Calculated properties

Within rev-vdW-DF2, 6R-TaSe2 (space group R3m) is found to have a mean density of states in a window of roughly ±0.4 eV centred on EF of 0.540 states/eV per atom.